First-principles data

We ran HSE12s on Pd_Ag (next to 4 Ag, 5 Co and 3 Cu) in Co2Ag2Cu3 (space group Cm, No. 8) (substitution level 1/10) (remark: doubtful: the run may have ended in a false, metastable or unconverged electronic or spin state) and found that its spin polarisation in the vicinity of the Fermi level is -15.63 %, its net spin magnetic moment per cell is 19.87 Bohr magnetons and its largest local spin magnetic moment μ_spin is 2.069 Bohr magnetons.
We ran DFT (PBEsol) on a neutral Ni-on-Si antisite in Mg2Ni3Si (space group R-3m) (24-atom cell, from the pure elements) and found that its E_form is 1.93 eV.
When RaCd2P2 (space group I4/mmm) is calculated with mTASK, the electron effective mass m* is 0.27 m_e.
When the (001) surface of Ca2Pd6Ga (space group C2/m) (5.9 Å film) is calculated with HSE06 hybrid DFT (remark: doubtful: it includes the strain energy of another functional's geometry), the surface energy σ is 0.83 J m-2.
We ran r2SCAN meta-GGA on H_i (q = 0) in CaAg2IrF8 (space group P2/m, No. 10) (supercell of 36 atoms) and found that its mean density of states in a window of roughly ±0.4 eV centred on EF is 0.290 states/eV per atom, its net spin magnetic moment per cell is 2.189 Bohr magnetons and its largest local spin magnetic moment μ_spin is 0.632 Bohr magnetons.
When a (100)-oriented film of AgAl (t_film ≈ 9 Å, surface ∥ parent {110}_cubic) is calculated with DFT (PBEsol), the work function is 4.16 eV.
When Cu2Ni5 (space group C2/m, No. 12) is calculated with r2SCAN meta-GGA, the mass density is 9.263 g/cc, the average distance from each atom to its closest neighbor is 2.448 angstrom, the lattice parameter a is 7.833 angstrom, the b lattice parameter is 3.520 angstrom, the lattice constant c is 5.525 angstrom and the conventional-cell β is 98.12 deg.
When Cd_Tl (site 1 of 2) in Tl6SBr4 (space group P4/mnc, No. 128) (substitution level 1/24) is calculated with r2SCAN meta-GGA, the lattice parameter a is 8.788 angstrom, the lattice constant c is 9.398 angstrom, the mean nearest-neighbor distance dNN of the dopant site is 2.579 angstrom and the change in average atomic volume is -0.941 %.
We ran r2SCAN meta-GGA on B_i (q = 0) in MgY4Te5 (space group I4/m, No. 87) (supercell of 30 atoms) and found that its mean density of states in a window of roughly ±0.4 eV centred on EF is 0.417 states/eV per atom.
When S substituting for N (site 1 of 4) in HfTi5N4O6 (space group Cm) (1 in 12) is calculated with HSE06 hybrid DFT, the calculated largest Eg near the Fermi energy is 2.574 eV and the calculated HOMO-LUMO energy gap ΔEHL is 0.000 eV.
We ran HISS on a GaAl2AsSb2(100) slab (space group I-4m2, No. 119) (8.5 Å thick film) and found that its calculated bandgap energy is 1.48 eV.
We ran DFT (PBEsol) on a (001) film of CmAs (about 12 Å thick, with Er for the outermost Cm) and found that its average distance from each atom to its closest neighbor is 2.889 angstrom, its geometric thickness (center to center of the outermost atoms) is 8.812 angstrom and its distance from a substituted site to the nearest host atom in the film is 2.867 angstrom.
We ran r2SCAN+rVV10 on Sn_i (q = 0) in TiSnPt2S8 (space group P3m1, No. 156) (vs. pure elements, 36 atoms/cell) and found that its E_form is 0.55 eV.
We ran rVV10 on a two-dimensional structure of Sn4PtS3Se7 (space group Cm, No. 8) (1L nanosheet) and found that its harmonic average of the effective mass of holes over crystal directions is 0.537 m_e.
We ran PBEsol+DMFT on SrNi3O4 (space group Pm-3n, No. 223) and found that its largest long-lived d-shell local moment in the paramagnetic state is 1.825 Bohr magnetons and its maximum instantaneous local moment of a d shell is 1.877 Bohr magnetons.
When Pt3Ni5GeSi3 (space group Pm, No. 6) is calculated with r2SCAN+SOC, the mean density of states in a window of roughly ±0.4 eV centred on EF is 0.228 states/eV per atom.
We ran r2SCAN meta-GGA on a (100)-oriented film of LuZnSn2 (thickness ~8 Å, Y replacing the outermost Lu atoms) and found that its mean density of states in a window of roughly ±0.2 eV centred on EF is 0.527 states/eV per atom.
When As_Si in Mn5Si3-type pentaniobium trisilicide (substitution level 1/12) is calculated with rMS-RPBEl (remark: doubtful: it includes the strain energy of another functional's geometry), the energy of substitution is -0.11 eV.
When AgCu2AuSn2 (space group Cmcm, No. 63) is calculated with r2SCAN meta-GGA, the lattice parameter a is 5.842 angstrom, the b lattice parameter is 12.65 angstrom, the lattice constant c is 5.911 angstrom, the mass density is 10.18 g/cc, the average distance from each atom to its closest neighbor is 2.697 angstrom and the minimum nearest-neighbour distance is 2.652 angstrom.
We ran DFT (PBEsol) on O_i (q = 0) in Mo4AgCuAl10 (space group Pmmm, No. 47) (supercell of 32 atoms) and found that its mean density of states in a window of roughly ±0.4 eV centred on EF is 0.228 states/eV per atom.
When a Ba6O5F(010) slab (space group C2/m, No. 12) (17.4 Å thick film) is calculated with optB88-vdW, the mean density of states in a window of roughly ±0.2 eV centred on EF is 0.237 states/eV per atom.
When Hf3ZrW4Ag4 (space group I4mm) is calculated with HSE06 hybrid DFT (remark: doubtful: it includes the strain energy of another functional's geometry), the alloy formation enthalpy from the P4/nmm parent compounds HfWAg and ZrWAg is 0.496 meV/atom.
When YScPd (space group P31m, No. 157) is calculated with r2SCAN+SOC, the mean density of states in a window of roughly ±0.4 eV centred on EF is 1.004 states/eV per atom.
When a Zr5Cu2Al(100) slab (space group I4/mmm, No. 139) (6.4 Å thick film) is calculated with DFT (PBEsol), the surface energy σ is 1.81 J m-2.